Q: What does GGA-PBEsol give for Ti₂Mo₆Al (C2/m, monoclinic)?
A: The electronic density of states near the Fermi level (within about 0.2 eV) is 0.817 states/eV per atom.

Task: estimate the r²SCAN+rVV10 result for ZrNi₂Si₂ (P4/nmm, tetragonal).
Answer: electronic density of states near the Fermi level (within about 0.2 eV) 0.395 states/eV per atom

Task: estimate the HSE result for the (001) surface of YIrGa (Pnma) (15.4 Å film).
Answer: electronic density of states near the Fermi level (within about 0.2 eV) 0.527 states/eV per atom

Task: estimate the rVV10 result for a free-standing 2D crystal of YGaI (P3̄m1, trigonal) (number of layers: 1).
Answer: electronic density of states near the Fermi level (within about 0.2 eV) 0.193 states/eV per atom

Q: What does vdW-DF-C09 give for the NiGe₄ (101) surface (P4/nbm, tetragonal) (3.8 Å thick film) (remark: doubtful)?
A: The electronic density of states near the Fermi level (within about 0.2 eV) is 0.559 states/eV per atom.

Q: What does WC give for the Sc₂TiAs₃ (110) surface (I4/mmm, tetragonal) (5.3 Å thick film)?
A: The electronic density of states near the Fermi level (within about 0.2 eV) is 0.429 states/eV per atom.

Task: estimate the GGA-PBEsol result for the MnFe₃Co (010) surface (Imm2, orthorhombic) (7.0 Å thick film) (remark: doubtful).
Answer: electronic density of states near the Fermi level (within about 0.2 eV) 1.431 states/eV per atom, spin polarisation of the electronic states near the Fermi level -13.91 % and largest on-site spin moment 2.599 Bohr magnetons

Q: What does HSE give for the (100) surface of KMnTe2 (I-4m2) (6.4 Å film)?
A: The electronic density of states near the Fermi level (within about 0.2 eV) is 0.191 states/eV per atom and the largest on-site spin moment is 4.503 Bohr magnetons.

Q: What does r²SCAN+D3(BJ) give for a free-standing 2D crystal of TaWS₃Te (Cm, monoclinic) (layer count 2)?
A: The electronic density of states near the Fermi level (within about 0.2 eV) is 0.495 states/eV per atom.

Q: What does r²SCAN give for the RhIn₂ (111) surface (Fm3̄m, cubic) (10.9 Å thick film) (remark: doubtful)?
A: The electronic density of states near the Fermi level (within about 0.2 eV) is 0.498 states/eV per atom.

Q: What does GGA-PBEsol give for the CoPdAu₂Sn₄ (010) surface (C2/m, monoclinic) (8.3 Å thick film)?
A: The electronic density of states near the Fermi level (within about 0.2 eV) is 0.670 states/eV per atom.

Task: estimate the HSE result for a slab cut parallel to the (100) plane of YNiSiN (film thickness ~7 Å, plane indexed on the ordered lattice, Cu replacing the outermost Ni atoms).
Answer: electronic density of states near the Fermi level (within about 0.2 eV) 0.250 states/eV per atom, spin polarisation of the electronic states near the Fermi level -11.92 % and largest on-site spin moment 0.054 Bohr magnetons

Q: What does r²SCAN+D3(BJ) give for Y₃PSe₂ (P3̄m1, trigonal)?
A: The electronic density of states near the Fermi level (within about 0.2 eV) is 0.374 states/eV per atom.

Task: estimate the HISS result for the FeAlGe (001) surface (P4/nmm, tetragonal) (5.5 Å thick film).
Answer: electronic density of states near the Fermi level (within about 0.2 eV) 0.559 states/eV per atom

Task: estimate the r²SCAN result for the PtBi₂Se (112̄0) surface (R3̄m, rhombohedral) (4.0 Å thick film).
Answer: electronic density of states near the Fermi level (within about 0.2 eV) 0.239 states/eV per atom

Task: estimate the r²SCAN result for the Y₂Ge₃ (001) surface (Immm, orthorhombic) (12.5 Å thick film).
Answer: electronic density of states near the Fermi level (within about 0.2 eV) 0.593 states/eV per atom